Simulation summary

| crystal | symmetry | method | result | experiment |
|---|---|---|---|---|
| orthorhombic NbNaB4 | #65 | PBE | density 4.12 g/cm³; energy above competing phases 413 meV/atom; cohesive energy 5.49 eV/atom; states at Fermi level 0.32 per eV per atom | - |
| LiPN2 | I-42d | r²SCAN | density 2.95 g/cm³; energy above competing phases -212 meV/atom; cohesive energy 4.60 eV/atom | - |
| rhombohedral LuTlTe2 | #166 | r2SCAN+rVV10 | density 7.99 g/cm³; energy above competing phases -50 meV/atom; cohesive energy 4.14 eV/atom | density 7.73 g/cm³ (α-NaFeO2 type, X-ray density) |
| monoclinic Ti2Mg3Na5S10 | #12 | PBEsol | density 2.67 g/cm³; states at Fermi level 0.28 per eV per atom | - |
| orthorhombic CrSCl | #59 | PBE | density 2.80 g/cm³; energy above competing phases -3 meV/atom; cohesive energy 3.81 eV/atom | - |
| trigonal IrAlBiO6 | #163 | r²SCAN | density 7.99 g/cm³; cohesive energy 4.94 eV/atom | - |
| orthorhombic AlNiYB | #63 | r²SCAN | density 5.30 g/cm³; energy above competing phases 114 meV/atom; cohesive energy 5.17 eV/atom; states at Fermi level 0.46 per eV per atom | - |
| rhombohedral Zn4HgZr5 | #166 | r²SCAN | density 8.00 g/cm³; energy above competing phases 32 meV/atom; cohesive energy 3.76 eV/atom; states at Fermi level 0.20 per eV per atom | - |
| trigonal K8Sb3 | #164 | r²SCAN | density 2.49 g/cm³; energy above competing phases 49 meV/atom; cohesive energy 1.83 eV/atom; states at Fermi level 1.25 per eV per atom | - |
| tetragonal CuBS2 | #122 | PBE | density 4.02 g/cm³; energy above competing phases -25 meV/atom; cohesive energy 4.32 eV/atom | - |
| NaTl2VSe4 | I-42m | r2SCAN+rVV10 | density 6.07 g/cm³; energy above competing phases 4 meV/atom; cohesive energy 3.47 eV/atom | - |
| tetragonal Tl4GeTe4 | #114 | r2SCAN+rVV10 | density 7.01 g/cm³; energy above competing phases 57 meV/atom; cohesive energy 2.84 eV/atom | - |
| tetragonal AgMn2LiAs2 | #93 | r²SCAN | density 5.58 g/cm³; energy above competing phases 43 meV/atom; cohesive energy 3.21 eV/atom | - |
| monoclinic IrGe | #12 | r²SCAN | density 13.72 g/cm³; energy above competing phases 124 meV/atom; cohesive energy 5.71 eV/atom; states at Fermi level 0.33 per eV per atom | - |
| monoclinic BPO4 | #13 | r²SCAN | density 3.01 g/cm³; energy above competing phases 28 meV/atom; cohesive energy 5.91 eV/atom | BPO4 (I-4): density 2.81 g/cm³ |
| InGaTe2 | R3m | r²SCAN | density 5.29 g/cm³; cohesive energy 2.88 eV/atom | - |